Computed values

According to r²SCAN+U+rVV10, VCl3 [#2] has a centroid of the V-projected phonon DOS of 236 cm⁻¹ and a centroid of the Cl-projected phonon DOS of 197 cm⁻¹.
At the r²SCAN+rVV10 level, wurtzite MgTe [#186] shows a centroid of the Mg-projected phonon DOS of 226 cm⁻¹ and a centroid of the Te-projected phonon DOS of 93 cm⁻¹.
At the r²SCAN+rVV10 level, AgInGeTe4 [#82] shows a centroid of the Ag-projected phonon DOS of 78 cm⁻¹, a centroid of the In-projected phonon DOS of 113 cm⁻¹, a centroid of the Ge-projected phonon DOS of 180 cm⁻¹ and a centroid of the Te-projected phonon DOS of 103 cm⁻¹.
At the DFT (r2SCAN) level, Ti5CN4 [#166] shows a centroid of the Ti-projected phonon DOS of 263 cm⁻¹, a centroid of the C-projected phonon DOS of 627 cm⁻¹ and a centroid of the N-projected phonon DOS of 525 cm⁻¹.
According to r²SCAN+rVV10, WMoTe2Se2 [#156] has a centroid of the W-projected phonon DOS of 154 cm⁻¹, a centroid of the Mo-projected phonon DOS of 216 cm⁻¹, a centroid of the Te-projected phonon DOS of 146 cm⁻¹ and a centroid of the Se-projected phonon DOS of 187 cm⁻¹.
According to DFT (r2SCAN), La3B2N4 [#71] has a centroid of the La-projected phonon DOS of 131 cm⁻¹, a centroid of the B-projected phonon DOS of 698 cm⁻¹ and a centroid of the N-projected phonon DOS of 460 cm⁻¹.
At the DFT (r2SCAN) level, CuCr5Se8 [#216] shows a centroid of the Cu-projected phonon DOS of 130 cm⁻¹, a centroid of the Cr-projected phonon DOS of 208 cm⁻¹ and a centroid of the Se-projected phonon DOS of 152 cm⁻¹.
According to DFT (r2SCAN), Ba3Sc2O5Te [#123] has a centroid of the Ba-projected phonon DOS of 100 cm⁻¹, a centroid of the Sc-projected phonon DOS of 289 cm⁻¹, a centroid of the O-projected phonon DOS of 345 cm⁻¹ and a centroid of the Te-projected phonon DOS of 90 cm⁻¹.
At the DFT (r2SCAN) level, Cu3TaTeS3 [#160] shows a centroid of the Cu-projected phonon DOS of 127 cm⁻¹, a centroid of the Ta-projected phonon DOS of 160 cm⁻¹, a centroid of the Te-projected phonon DOS of 122 cm⁻¹ and a centroid of the S-projected phonon DOS of 274 cm⁻¹.
According to DFT (r2SCAN), Na4GeO4 [P-1] has a centroid of the Na-projected phonon DOS of 208 cm⁻¹, a centroid of the Ge-projected phonon DOS of 293 cm⁻¹ and a centroid of the O-projected phonon DOS of 410 cm⁻¹.
According to DFT (r2SCAN), CuZnCr4Se8 [F-43m] has a centroid of the Cu-projected phonon DOS of 135 cm⁻¹, a centroid of the Zn-projected phonon DOS of 147 cm⁻¹, a centroid of the Cr-projected phonon DOS of 214 cm⁻¹ and a centroid of the Se-projected phonon DOS of 159 cm⁻¹.
According to DFT (r2SCAN), CuPtWO6 [#7] has a centroid of the Cu-projected phonon DOS of 197 cm⁻¹, a centroid of the Pt-projected phonon DOS of 201 cm⁻¹, a centroid of the W-projected phonon DOS of 186 cm⁻¹ and a centroid of the O-projected phonon DOS of 475 cm⁻¹.
According to DFT (r2SCAN), GaVO4 [#63] has a centroid of the Ga-projected phonon DOS of 217 cm⁻¹, a centroid of the V-projected phonon DOS of 424 cm⁻¹ and a centroid of the O-projected phonon DOS of 467 cm⁻¹.
According to DFT (r2SCAN), LaCu3O4 [Pm-3n] has a centroid of the La-projected phonon DOS of 142 cm⁻¹, a centroid of the Cu-projected phonon DOS of 177 cm⁻¹ and a centroid of the O-projected phonon DOS of 350 cm⁻¹.
At the r²SCAN+U+rVV10 level, BaCrSn2F8 [P-1] shows a centroid of the Ba-projected phonon DOS of 103 cm⁻¹, a centroid of the Cr-projected phonon DOS of 232 cm⁻¹, a centroid of the Sn-projected phonon DOS of 121 cm⁻¹ and a centroid of the F-projected phonon DOS of 251 cm⁻¹.
According to DFT (r2SCAN), V3S4 [#12] has a centroid of the V-projected phonon DOS of 216 cm⁻¹ and a centroid of the S-projected phonon DOS of 282 cm⁻¹.